DFT results

Formula	Space group	Case	Method	Remark	Result
Mg2RuO4	P4122	-	HSE	-	maximum local magnetic moment 1.18 μB; magnetization 0.00 T
perovskite CaSnO3	-	start: r²SCAN	G0W0@r²SCAN	-	smallest direct quasiparticle gap from G0W0 on top of r2SCAN 4.88 eV; direct QP gap minus fundamental QP gap (G_0W_0 from r2SCAN) 0.11 eV
tetragonal Rb2VF6	I4/mmm, No. 139	-	r²SCAN	the magnetic order is undecided	net spin moment 0.11 μB/atom
wurtzite CdTe	P6_3mc, No. 186	(11-20) face	r²SCAN+rVV10	-	specific surface energy 0.34 J m⁻²
cubic Na2Ca3Al2F14	I2_13, No. 199	-	diffusion Monte Carlo on cohesion (with LDA's fixed nodes)	-	atomisation energy per atom calculated with diffusion QMC 5.226 eV atom⁻¹
Ga3AlN4	Pmn21	(010) surface	r²SCAN	-	specific surface energy 1.89 J m⁻²
cubic HfMnFe4	F-43m, No. 216	-	r²SCAN	-	theoretical density 9.45 g/cm^3; energy relative to competing phases 1 meV/atom; atomisation energy per atom 4.84 eV atom⁻¹; DOS at the Fermi level 0.61 per eV per atom
monoclinic RbLiCdO2	C2/m, No. 12	-	r²SCAN	-	net spin moment 0.00 μB/atom
monoclinic HfSnO4	P2/c, No. 13	(11-1) face	r²SCAN	-	specific surface energy 1.39 J m⁻²
orthorhombic As2TeSe2	Pmn2_1, No. 31	-	the RPA on formation and cohesion (on r²SCAN's orbitals)	from grey As	RPA-calculated E_form -0.09 eV atom⁻¹
monoclinic Ba2Ca(PO4)2	C2/m, No. 12	-	r²SCAN	-	volume per atom 17.1 Å³ per atom
D019 Fe3Ga	P6_3/mmc, No. 194	-	the RPA on formation and cohesion (on r²SCAN's orbitals)	-	atomisation energy per atom within the random phase approximation (RPA) 4.00 eV atom⁻¹; RPA-calculated E_form -0.156 eV atom⁻¹
hexagonal Ba3MnN3	P6_3/m, No. 176	(10-11) face	r²SCAN	-	vacuum work function 2.07 eV
double perovskite Ba2ScNbO6	-	-	AFQMC on the volume (with the RPA's size correction)	-	bulk modulus from auxiliary-field quantum Monte Carlo 168.4 GPa; AFQMC atomic volume 13.85 Å³ per atom; ΔV/V (AFQMC − DFT) -0.9 %
monoclinic Tb2W2C3	C2/m, No. 12	(31-1) face	r²SCAN	-	vacuum work function 3.49 eV
monoclinic PbPr2Si2S8	Cc, No. 9	-	r²SCAN	-	volume per atom 24.5 Å³ per atom